First-principles data

amorphous indium gallium zinc oxide with an atomic ratio of In:Ga:Zn = 1:2:1, H atom (no metal; nearest O at 2.42 and 2.93 Å; H at 0.748 Å) at an O vacancy with two H 2.4 and 2.7 Å away (charge +1; as H2; the missing O was bonded to 1 In, 1 Ga and 1 Zn; the metals nearest to the vacant site are Ga at 2.0 Å, Zn at 2.0 Å, In at 2.9 Å, Ga at 3.1 Å and Ga at 3.2 Å) / HSE06 on r2SCAN geometries (remark: not checked against measurements; a learned potential made the glass; this form is never the stable one in HSE06) / ¹H isotropic hyperfine coupling constant 3.3 MHz / ¹H A-tensor principal value (smallest by absolute value) 0.1 MHz / principal ¹H hyperfine coupling constant of intermediate magnitude -2.7 MHz / principal hyperfine parameter A_ii of ¹H (largest in magnitude) 12.5 MHz
a-InGaO (In:Ga = 1:2), H atom (neighbours In at 1.87 Å (which has 5 O), In at 1.96 Å (6 O); nearest O at 2.39 and 2.44 Å) at an O vacancy with one H 2.5 Å away (charge 0; as H on metal; the missing O was bonded to 1 In and 3 Ga; the metals nearest to the vacant site are Ga at 1.8 Å, Ga at 2.0 Å, Ga at 2.3 Å, In at 2.6 Å and Ga at 3.2 Å) / r2SCAN (remark: not checked against measurements; a learned potential made the glass; this form is never the stable one in HSE06) / ¹H isotropic hyperfine coupling constant 51.9 MHz / ¹H A-tensor principal value (smallest by absolute value) 49.3 MHz / principal ¹H hyperfine coupling constant of intermediate magnitude 49.8 MHz / principal hyperfine parameter A_ii of ¹H (largest in magnitude) 56.6 MHz